DFT results

W at the Σ5 (210)[001] symmetric tilt grain boundary in fcc Ir, substituting for Ir, 1.21 solute atoms per nm² by r²SCAN → shortest W–Ir interatomic distance 2.59 Å, Bader-analysis charge state of the tungsten solute (negative = electrons gained) 1.37 e, segregation-induced normal expansion of the grain boundary, relative to the undecorated boundary 0.01 Å